Computed values

dissociative electron attachment to gas-phase LiBr yielding Br⁻ and Li was studied in ωB97M-V//ωB97X-D3(BJ) (remark: not checked against measurements), where its thermodynamic threshold energy at 0 K equals 0.94 eV.
the gas-phase dissociative electron attachment e⁻ + Mo(iPr)Cl5 → MoCl5⁻ + iPr was studied in PBE0-D3(BJ)//ωB97X-D3(BJ) (remark: not checked against measurements), where its thermodynamic threshold energy at 0 K equals -3.67 eV.
Within ωB97M-V//ωB97X-D3(BJ), the reaction GaOBr(g) + e⁻ → GaO⁺(g) + Br(g) + 2e⁻ (remark: not checked against measurements; unsure, as CCSD(T) disagrees) is found to have a thermodynamic threshold energy at 0 K of 12.80 eV.
neutral loss of AsH3 on electron ionization of gaseous GaCl2(AsH3) (products: GaCl2⁺ + AsH3 + 2 e⁻) was studied in r2SCAN-D4//ωB97X-D3(BJ) (remark: not checked against measurements), where its thermodynamic threshold energy at 0 K equals 8.66 eV.
Within PBE0-D3(BJ)//ωB97X-D3(BJ), the gas-phase dissociative electron attachment e⁻ + MoOBr → MoO + Br⁻ (remark: not checked against measurements) is found to have a thermodynamic threshold energy at 0 K of 0.80 eV.
Within B2GP-PLYP-D3(BJ)//ωB97X-D3(BJ), dissociative ionization of gaseous BF2(NH2) by electron impact to give BF2 + NH2⁺ + 2 e⁻ (remark: not checked against measurements) is found to have a thermodynamic threshold energy at 0 K of 16.84 eV.
the gas-phase ion-pair formation e⁻ + ZnH(NEtMe) → Zn(NEtMe)⁺ + H⁻ + e⁻ was studied in CCSD(T)//ωB97X-D3(BJ) (remark: not checked against measurements), where its thermodynamic threshold energy at 0 K equals 10.10 eV.
Within r2SCAN-D4//ωB97X-D3(BJ), the gas-phase dissociative electron attachment e⁻ + GeH2(OMe) → GeH(OMe)⁻ + H (remark: not checked against measurements) is found to have a thermodynamic threshold energy at 0 K of 1.12 eV.
the gas-phase electron-impact dissociative ionization SnF3Cl + e⁻ → F⁺ + SnF2Cl + 2e⁻ was studied in B2GP-PLYP-D3(BJ)//ωB97X-D3(BJ) (remark: not checked against measurements), where its thermodynamic threshold energy at 0 K equals 21.90 eV.
Within PBE0-D3(BJ)//ωB97X-D3(BJ), the gas-phase dissociative ionization e⁻ + SbF2Cl → SbF2 + Cl⁺ + 2 e⁻ (remark: not checked against measurements) is found to have a thermodynamic threshold energy at 0 K of 16.58 eV.
Within CCSD(T)//ωB97X-D3(BJ), electron-impact ion-pair formation from gas-phase TeH(SH) giving Te(SH)⁺ and H⁻ (remark: not checked against measurements; a ground state's spin is unsure) is found to have a thermodynamic threshold energy at 0 K of 10.37 eV.
the gas-phase dissociative ionization e⁻ + CuCl(NMe3) → CuCl⁺ + NMe3 + 2 e⁻ was studied in B2GP-PLYP-D3(BJ)//ωB97X-D3(BJ) (remark: not checked against measurements), where its thermodynamic threshold energy at 0 K equals 12.15 eV.
the gas-phase dissociative ionization e⁻ + i-C3F7 → C3F6 + F⁺ + 2 e⁻ (parent molecule: heptafluoroisopropyl radical) was studied in ωB97M-V//ωB97X-D3(BJ) (remark: not checked against measurements), where its thermodynamic threshold energy at 0 K equals 20.26 eV.
Within B2GP-PLYP-D3(BJ)//ωB97X-D3(BJ), the reaction NiOBr(g) + e⁻ → NiBr⁺(g) + O(g) + 2e⁻ (remark: not checked against measurements; a ground state's spin is unsure) is found to have a thermodynamic threshold energy at 0 K of 12.06 eV.
Within ωB97M-V//ωB97X-D3(BJ), electron-impact ion-pair formation from gas-phase CoI(CO) giving Co(CO)⁺ and I⁻ (remark: not checked against measurements) is found to have a thermodynamic threshold energy at 0 K of 7.16 eV.
the gas-phase ion-pair formation e⁻ + ClO2F → ClO2⁺ + F⁻ + e⁻ was studied in B2GP-PLYP-D3(BJ)//ωB97X-D3(BJ) (remark: not checked against measurements), where its thermodynamic threshold energy at 0 K equals 9.07 eV.
Within PBE0-D3(BJ)//ωB97X-D3(BJ), the gas-phase ion-pair formation e⁻ + SeMeCl → SeMe⁺ + Cl⁻ + e⁻ (remark: not checked against measurements) is found to have a thermodynamic threshold energy at 0 K of 7.94 eV.
Within PBE0-D3(BJ)//ωB97X-D3(BJ), the gas-phase ion-pair formation e⁻ + 2-C4F8 → CF3CFCFCF2⁺ + F⁻ + e⁻ (parent molecule: (E)-octafluoro-2-butene) (remark: not checked against measurements) is found to have a thermodynamic threshold energy at 0 K of 9.83 eV.
Within B2GP-PLYP-D3(BJ)//ωB97X-D3(BJ), the gas-phase dissociative electron attachment e⁻ + NClBr → NCl⁻ + Br (remark: not checked against measurements) is found to have a thermodynamic threshold energy at 0 K of 0.74 eV.
Within PBE0-D3(BJ)//ωB97X-D3(BJ), the gas-phase dissociative electron attachment e⁻ + InEtCl2 → InEtCl⁻ + Cl (remark: not checked against measurements) is found to have a thermodynamic threshold energy at 0 K of 1.91 eV.
TeH⁻ formation by electron attachment to gas-phase TeHCl with loss of a neutral chlorine atom was studied in PBE0-D3(BJ)//ωB97X-D3(BJ) (remark: not checked against measurements), where its thermodynamic threshold energy at 0 K equals 0.53 eV.
the gas-phase dissociative electron attachment e⁻ + AlMe(nBu) → AlMe + nBu⁻ was studied in ωB97M-V//ωB97X-D3(BJ) (remark: not checked against measurements), where its thermodynamic threshold energy at 0 K equals 1.59 eV.
the gas-phase dissociative electron attachment e⁻ + AlMe2F → AlMe2 + F⁻ was studied in ωB97M-V//ωB97X-D3(BJ) (remark: not checked against measurements), where its thermodynamic threshold energy at 0 K equals 3.64 eV.
the gas-phase dissociative electron attachment e⁻ + Ir(iPr-amd)(CO)2 → Ir(CO)2 + iPr-amd⁻ (iPr-amd: N,N'-diisopropylacetamidinato) was studied in r2SCAN-D4//ωB97X-D3(BJ) (remark: not checked against measurements), where its thermodynamic threshold energy at 0 K equals 2.73 eV.